Calculated properties

r²SCANh run on CuPdF4 (P21) finished: volume = 12.5 Å³ per atom
hybrid DFT (HSE06) run on Pb2HgCl6 (P-1) finished: calculated least direct gap = 4.09 eV